| Formula | Symmetry | Theory | Average volume per atom [Å³ per atom] |
|---|---|---|---|
| Ge2SnTe3S | Cm, #8 | r2SCAN | 29 |